DFT results

Within r²SCAN on HSE06 geometries, a lithium–gallium defect pair (Li_i–Ga_Si) in α-quartz SiO2 (charge +1, spin 1/2, about C1 symmetry, nucleus: O with 2 Si at 1.59 to 1.64 Å, 2.54 Å from the atom with the most spin) (remark: HSE06, which gave the structure, may spread the hole too far) is found to have an e²qQ/h for ¹⁷O of -4.71 MHz and a net spin within the atom's Voronoi cell of 0.075 electrons. Within r²SCAN+rVV10, the reaction Si-O + NH3 → Si-NH2 + H-O of one molecule with one Si-O bond in glassy HfSiO4 (single 1.6 Å bond picked for low TS energy, attacked Si 4-fold coordinated by O, leaving O 2-fold coordinated by Si, bond angle at that O 130°) (remark: this method missed its lab check on reaction energies; a learned potential made the glass; the search is unsure in glasses with a metal; the attacked bond doesn't fully break) is found to have a G(products) − G(reactants) at 25 °C with each gas at 1 bar of 0.09 eV, a G(products) − G(reactants) at 400 °C with each gas at 1 bar of 0.70 eV and a G(products) − G(reactants) at 900 °C with each gas at 1 bar of 1.47 eV. Within r²SCAN+rVV10, a single Co adatom on the Co_0.75Ga_0.25 surface alloy on Co(0001) (alloyed in the top layer only) (remark: this method missed its lab check on metal adatoms; the added element's arrangement is assumed) is found to have an adsorption energy referenced to the isolated gas-phase atom (negative if bound) of -3.486 eV. S on O's site next to interstitial H in β-Ga2O3 (space group C2/m) (on the O site with 3 Ga neighbours at a mean 1.91 Å, net spin 1 μB at charge +2 and 0 μB at charge +1) was studied in HSE06 hybrid DFT (remark: one charge is never the lowest (negative U); the pair isn't bound at some charges; the host also self-traps holes; such barriers missed their lab check, and real ones can be far lower), where its hole capture barrier E_b (classical, CCD, initial charge state q = +1) equals 0.01 eV and its Marcus barrier for hole capture in charge state +1 equals 0.02 eV. Within HSE06 ΔSCF on r²SCAN geometries, a Zn atom (neighbours O at 2.03, 2.04, 2.21 and 2.40 Å; H at 1.58 Å; nearest metal Zn at 2.68 Å; 1.58 Å from the defect) at two interstitial H from a split H2 (charge 0; as one H on metal and a hydroxyl; the metals nearest to either H are Zn at 1.6 Å, In at 2.7 Å, In at 2.8 Å, Zn at 2.8 Å and In at 3.1 Å) in amorphous multicomponent oxide with In, Ga and Zn cations in a mole ratio of 2:1:2 (remark: not checked against measurements; a learned potential made the glass) is found to have a ΔBE(Zn 2p) relative to the Zn mean in the defect-free film of 0.14 eV. Ir on Pb's site in galena (PbS) (space group Fm-3m) (in the growth that favours it most, with chemical potentials relative to the elements of 0 eV for Ir and -0.47 eV for Pb) was studied in r²SCAN+rVV10 with HSE06 band edges (remark: a lower state may be missing; the defect may not keep this charge in a larger cell; not checked against measurements), where its E_form at the VBM (q = +3) equals 2.00 eV and its E_form at the VBM (q = +2) equals 1.72 eV. An O atom (bonded to 2 In and 2 Ga; 3.10 Å from the defect) at an O vacancy holding one H (charge +1; as H on metal; the missing O was bonded to 2 In and 1 Ga; nearest metals Ga at 1.9 Å, In at 2.7 Å, Ga at 3.0 Å, Ga at 3.2 Å and In at 3.2 Å) in a-InGaO (In:Ga = 1:2) was studied in LAK on r²SCAN geometries (remark: such values missed their lab check; a learned potential made the glass), where its C_Q (e²qQ/h) of ¹⁷O equals 2.84 MHz. A Ga atom (with a share of the trapped electrons; neighbours O at 1.86, 1.87 and 1.99 Å; nearest metal Zn at 2.44 Å; 2.39 Å from the defect) at interstitial H (charge -1; as a hydroxyl; nearest metals Ga at 2.4 Å, Zn at 2.5 Å, Zn at 2.5 Å, Zn at 2.7 Å and Zn at 2.7 Å) in a-GaZnO (Ga:Zn = 1:2) was studied in r2SCAN meta-GGA (remark: such values missed their lab check; a learned potential made the glass; metals trap two of the electrons, and in HSE06 such forms are almost never as stable as charge +1; includes a lasting rearrangement of the glass), where its gallium-71 quadrupolar coupling C_Q equals -26.6 MHz and its EFG tensor asymmetry equals 0.67.